Simulation summary

| crystal | symmetry | functional | longitudinal wave velocity of the polycrystalline aggregate [km/s] | transverse elastic wave velocity in the polycrystal [km/s] | elastic-constant Debye temperature TD [K] | experiment |
|---|---|---|---|---|---|---|
| ordered In0.25Al0.5Ga0.25As0.75Sb0.25 | No. 8 | GGA-PBEsol | 4.692 | 2.632 | 296.0 | - |
| zinc-blende GaSb | No. 216 | PET-OMat-S (machine-learned potential) | 4.029 | 2.392 | 253.8 | longitudinal speed of sound 4.26 km/s (298 K), transverse speed of sound 2.52 km/s, Debye temperature 266 K (zincblende, 300 K) |
| Cs2 F6 In1 Sc1 | No. 225 | SevenNet-0 (machine-learned potential) | 3.468 | 1.650 | 200.3 | - |
| ordered Zr0.25Ti0.75CoSb | No. 215 | GGA-PBEsol | 5.802 | 3.236 | 418.1 | - |